DFT results

Compound, Symmetry, Case, Method, Remark, Result
CuPt-ordered InAlP2, R3m, "neutral In vacancy, 28-atom cell, from the pure elements", MACE-MPA-0+D3(BJ) (machine-learned potential), -, formation energy E_f 2.84 eV
LuYO2F2, R3m, "Cl on the F site (next to 3 F, 1 Lu, 3 O and 3 Y), sublattice concentration 1/8", DFT-PBEsol, -, length of lattice vector a 3.692 Å; unit-cell parameter c 21.46 Å; ⟨d⟩ from the doped site to its 10 NNs 2.863 Å; relative variation of the volume per atom 11.90 %
ordered Sn0.25Ge0.75Se, Pm-3m, -, rev-vdW-DF2, -, average volume per atom 23.7 A^3/atom
InSbSeTe2, R3m, "isolated sheet, 1 monolayer", PBE+D3(BJ), doubtful, CBM depth below vacuum 4.27 eV